Relaxed structures from a DFT study of the gas-phase protolysis Pt(MeCp)(CH3)3 + CH3CH2OH → Pt(CH3CH2O)(MeCp)(CH3)2 + CH4

They can include metastable forms and fragments. Learned potentials proposed many of the starting structures.

A free molecule (10 C, 18 H, 1 O and 1 Pt atoms, singlet), relaxed in ωB97X-D3(BJ):
30
pbc="F F F"
Pt -0.771 -0.347 0.237
C -2.475 0.79 0.288
H -2.372 1.563 -0.483
H -2.551 1.266 1.278
H -3.374 0.183 0.106
C -1.581 -1.103 -1.48
H -1.771 -0.275 -2.175
H -0.863 -1.805 -1.933
H -2.522 -1.631 -1.268
C 1.487 2.063 -2.434
H 2.277 1.821 -3.165
H 1.903 2.755 -1.685
H 0.67 2.582 -2.96
C 0.963 0.801 -1.761
H 0.583 0.103 -2.535
H 1.806 0.277 -1.258
O -0.042 1.16 -0.849
C 2.174 0.476 1.701
H 3.104 -0.005 1.367
H 1.933 1.289 0.996
H 2.344 0.92 2.692
C 1.043 -0.509 1.741
C 0.949 -1.714 0.96
H 1.73 -2.116 0.316
C -0.326 -2.302 1.216
H -0.704 -3.229 0.786
C -1.036 -1.455 2.127
H -2.021 -1.653 2.547
C -0.162 -0.361 2.473
H -0.394 0.455 3.157
